- tetragonal K₂PtH₄ (#139), (100) surface, 11.3 Å film: PBEsol distance between the film's outermost nuclei 10.63 Å, shortest distance between two atoms 1.636 Å
- tetragonal Mg₂CdHg₂S₅ (#119), (100) surface, 6.1 Å film: LDA (remark: doubtful: the cells may differ in a second way, such as a distortion that only some of them made, so their differences needn't come from the stated change) distance between the film's outermost nuclei 4.535 Å
- cubic sodium (#223), (001) surface, 14.1 Å film: PBE distance between the film's outermost nuclei 13.54 Å
- orthorhombic HPbOBr (#62), (100) surface, 7.3 Å film: r²SCAN distance between the film's outermost nuclei 6.200 Å, shortest distance between two atoms 0.968 Å
- rhombohedral K₂HCl (#166), (11-20) surface, 8.6 Å film: PBE distance between the film's outermost nuclei 6.880 Å, shortest distance between two atoms 2.658 Å
- monoclinic sodium hydroxide (#11), (010) surface, 10.1 Å film: r²SCAN distance between the film's outermost nuclei 9.390 Å, shortest distance between two atoms 0.961 Å
- Li2HOI (Pnma), (001) surface, 6.5 Å film: PBEsol distance between the film's outermost nuclei 5.356 Å, shortest distance between two atoms 0.973 Å
- tetragonal Rb₅H₄Cl (#139), (001) surface, 9.3 Å film: PBE distance between the film's outermost nuclei 6.677 Å, shortest distance between two atoms 2.851 Å
- monoclinic CaMgH₄ (#11), (100) surface, 11.5 Å film: PBE distance between the film's outermost nuclei 12.71 Å, shortest distance between two atoms 1.788 Å
- tetragonal ZrHfO₄ (#119), (100) surface, 8.0 Å film: PBE (remark: doubtful) distance between the film's outermost nuclei 6.373 Å
- NiH (Fm-3m), (001) surface, 11.0 Å film: PBEsol distance between the film's outermost nuclei 9.526 Å, shortest distance between two atoms 1.751 Å
- hexagonal NiHI (#194), (11-20) surface, 6.6 Å film: PBE distance between the film's outermost nuclei 4.803 Å, shortest distance between two atoms 1.667 Å
- rhombohedral sodium yttrium fluoride (#166), (11-20) surface, 5.7 Å film: LDA (remark: doubtful) distance between the film's outermost nuclei 4.736 Å
- tetragonal K₄PtNiH₄ (#123), (110) surface, 8.5 Å film: PBEsol distance between the film's outermost nuclei 5.747 Å, shortest distance between two atoms 1.564 Å
- potassium chloride, (110) surface, 6.8 Å film: PBE distance between the film's outermost nuclei 4.412 Å, shortest distance between two atoms 3.103 Å
- fcc lanthanum trihydride, (110) surface, 11.7 Å film: PBEsol distance between the film's outermost nuclei 10.18 Å, shortest distance between two atoms 2.224 Å
- cubic lanthanum dihydride, (110) surface, 4.0 Å film: PBEsol distance between the film's outermost nuclei 1.970 Å, shortest distance between two atoms 2.289 Å
- rock-salt RbH (Fm-3m), (110) surface, 12.6 Å film: PBEsol distance between the film's outermost nuclei 10.36 Å, shortest distance between two atoms 2.826 Å
- rock-salt nickel oxide, (001) surface, 10.2 Å film: PBEsol (remark: not the ground state; doubtful) distance between the film's outermost nuclei 8.384 Å, shortest distance between two atoms 1.934 Å
- trigonal calcium nitride hydride (#164), (11-20) surface, 5.3 Å film: PBE distance between the film's outermost nuclei 3.364 Å, shortest distance between two atoms 2.151 Å
- α-aluminum hydride, (11-20) surface, 11.0 Å film: PBEsol distance between the film's outermost nuclei 10.88 Å, shortest distance between two atoms 1.603 Å
- fluorite-type LuH2 (Fm-3m), (110) surface, 3.5 Å film: PBE distance between the film's outermost nuclei 2.039 Å, shortest distance between two atoms 2.095 Å
- bcc potassium, (110) surface, 7.4 Å film: PBEsol distance between the film's outermost nuclei 3.596 Å
- orthorhombic zirconium cobalt hydride (#63), (010) surface, 15.4 Å film: PBEsol distance between the film's outermost nuclei 14.35 Å, shortest distance between two atoms 1.550 Å